First-principles data

cubic InP (F-43m), C on P's site at the P core of the 30° Shockley partial, Burgers vector 1/6⟨112⟩, line along ⟨110⟩, glide plane (111), core structure: glide set, with its core atoms paired along the line, one defect per 16.7 Å of line | HSE06 on r2SCAN geometries (remark: not checked against measurements) | most stable charge state (at the core, Fermi level at mid-gap) -1 e | most stable charge state (in the bulk, Fermi level at mid-gap) -1 e
Sb atom dissolved interstitially in amorphous AlN, Fermi level at mid-gap | r2SCAN (remark: not checked against measurements; a learned potential made the glass) | most stable charge state 1 e
extra Ir atom in porous organosilicate glass (SiCOH) with two methyl groups to three Si, Fermi level at mid-gap | r2SCAN+rVV10 on r2SCAN geometries (remark: not checked against measurements; the glass is a bond-switching model) | most stable charge state 0.00 e
GaAs (F-43m), Ga vacancy at the Ga core of the perfect 60° dislocation, Burgers vector 1/2⟨110⟩, line along ⟨110⟩, glide plane (111), core structure: glide set, with a 5/7 ring and a single period, one defect per 16.0 Å of line | HSE06 on r2SCAN geometries (remark: not checked against measurements) | most stable charge state (at the core, Fermi level at mid-gap) -1 e | most stable charge state (in the bulk, Fermi level at mid-gap) -2 e | transition level above the bulk valence band (+3/+1, in the bulk) 0.19 eV | transition level above the bulk valence band (+1/-2, in the bulk) 0.51 eV | transition level above the bulk valence band (-2/-3, in the bulk) 0.71 eV
GaP (F-43m), In on Ga's site at the P core of the Lomer edge dislocation, Burgers vector 1/2⟨110⟩, line along ⟨110⟩, glide plane (001), core structure: 5/7 ring, one defect per 15.4 Å of line | HSE06 on r2SCAN geometries (remark: not checked against measurements; the crystal between the cell's cores is strongly sheared) | most stable charge state (at the core, Fermi level at mid-gap) 0.00 e | most stable charge state (in the bulk, Fermi level at mid-gap) 0.00 e
a-SiOC with 9% C and no H, with a single Ge interstitial, Fermi level at mid-gap | PBEsol on r2SCAN geometries (remark: not checked against measurements; the glass is a bond-switching model; no lower charge was tried) | most stable charge state 0.00 e
V atom dissolved interstitially in amorphous Si3N4, Fermi level at mid-gap | PBEsol on r2SCAN geometries (remark: not checked against measurements; a learned potential made the glass; no lower charge was tried; the guest binds to a flaw of the glass in some cells) | most stable charge state 0.00 e
isolated Ag atom dissolved interstitially in a-C:H (H atomic fraction 36%), Fermi level at mid-gap | DD-PBE0 on r2SCAN geometries (remark: not checked against measurements; the glass is a bond-switching model; charge or spin leaves the guest in some cells; an electronic state is unsure) | most stable charge state 0.00 e
an extra In atom in hydrogenated amorphous silicon carbonitride (SiCN:H) with 21% H, Fermi level at mid-gap | r2SCAN (remark: not checked against measurements; the glass is a bond-switching model; the cell was lower at charge 0, which isn't counted; the guest binds to a flaw of the glass in some cells) | most stable charge state 1 e
cubic C (Fd-3m), interstitial N at the 30° Shockley partial, Burgers vector 1/6⟨112⟩, line along ⟨110⟩, glide plane (111), core structure: glide set, with its core atoms paired along the line, one defect per 10.1 Å of line | HSE06 on r2SCAN geometries (remark: not checked against measurements) | most stable charge state (at the core, Fermi level at mid-gap) 0.00 e | most stable charge state (in the bulk, Fermi level at mid-gap) 0.00 e | transition level above the bulk valence band (+1/0, at the core) 1.20 eV | transition level above the bulk valence band (0/-1, at the core) 3.14 eV | transition level above the bulk valence band (+1/0, in the bulk) 0.69 eV | transition level above the bulk valence band (0/-1, in the bulk) 4.01 eV
hexagonal SiC (P63mc), Sn on Si's site at the C core of the basal 90° Shockley partial, 4H polytype, Burgers vector 1/3⟨1-100⟩, line along ⟨11-20⟩, glide plane (0001), core structure: glide set, with the single-period reconstruction, one defect per 12.3 Å of line | HSE06 on r2SCAN geometries (remark: not checked against measurements) | most stable charge state (at the core, Fermi level at mid-gap) 0.00 e | most stable charge state (in the bulk, Fermi level at mid-gap) 0.00 e | transition level above the bulk valence band (0/-2, at the core) 2.31 eV
an extra Fe atom in amorphous Al2O3, Fermi level at mid-gap | r2SCAN+rVV10 on r2SCAN geometries (remark: not checked against measurements; a learned potential made the glass) | most stable charge state 2 e
cubic AlAs (F-43m), B on Al's site at the Al core of the 30° Shockley partial, Burgers vector 1/6⟨112⟩, line along ⟨110⟩, glide plane (111), core structure: glide set, with its core atoms paired along the line, one defect per 16.1 Å of line | HSE06 on r2SCAN geometries (remark: not checked against measurements) | most stable charge state (at the core, Fermi level at mid-gap) 0.00 e | most stable charge state (in the bulk, Fermi level at mid-gap) 0.00 e
an extra Ag atom in borosilicate glass with four B to 15 Si, Fermi level at mid-gap | r2SCAN (remark: not checked against measurements; the glass is a bond-switching model) | most stable charge state 1 e
hexagonal GaN (P63mc), Ti on Ga's site at the perfect basal screw dislocation, Burgers vector 1/3⟨11-20⟩, line along ⟨11-20⟩, core structure: shuffle set, in the middle of a six-membered ring, one defect per 12.7 Å of line | HSE06 on r2SCAN geometries (remark: not checked against measurements) | most stable charge state (at the core, Fermi level at mid-gap) 1 e | most stable charge state (in the bulk, Fermi level at mid-gap) 1 e | transition level above the bulk valence band (+1/0, at the core) 2.48 eV
Ge (Fd-3m), Pb on Ge's site at the perfect screw dislocation, Burgers vector 1/2⟨110⟩, line along ⟨110⟩, core structure: glide set, reconstructed with a double period, one defect per 16.1 Å of line | HSE06 on r2SCAN geometries (remark: not checked against measurements; an electronic state is unsure) | most stable charge state (at the core, Fermi level 48% of the way up the gap) 0.00 e | most stable charge state (in the bulk, Fermi level 48% of the way up the gap) 0.00 e